rock-salt tantalum carbide
functional: optB88-vdW
remark: doubtful
D(E) averaged from about 0.4 eV below to about 0.4 eV above E_F: 0.312 states/eV per atom

MoGeSi in I4mm
functional: DFT (LDA)
D(E) averaged from about 0.4 eV below to about 0.4 eV above E_F: 0.175 states/eV per atom

cupric oxide in P63mc, Ga-on-Cu substitution (Ga_Cu), 5.56% Ga
functional: DFT (LDA)
D(E) averaged from about 0.4 eV below to about 0.4 eV above E_F: 0.946 states/eV per atom

MoP in P3m1, S substituting for P, 1 in 18
functional: rev-vdW-DF2
D(E) averaged from about 0.4 eV below to about 0.4 eV above E_F: 0.368 states/eV per atom

HfZrTiN3 in P3m1, Sn-on-Ti substitution (Sn_Ti), under +3% of biaxial strain in the (0001) plane, 1 in 4
functional: DFT-PBE
D(E) averaged from about 0.4 eV below to about 0.4 eV above E_F: 0.374 states/eV per atom

tr3-calcium disilicide, under -1.2% of biaxial strain in the (0001) plane
functional: DFT-PBE
D(E) averaged from about 0.4 eV below to about 0.4 eV above E_F: 0.211 states/eV per atom

Hf8C5 in R-3m, neutral vacant C site (Va_C) (site 3 of 3), 26-atom cell
functional: DFT-PBE
D(E) averaged from about 0.4 eV below to about 0.4 eV above E_F: 0.467 states/eV per atom

RuCuAl4 in R-3m, Sn substituting for Al (10-fold site), 1 in 16
functional: DFT-PBEsol
D(E) averaged from about 0.4 eV below to about 0.4 eV above E_F: 0.386 states/eV per atom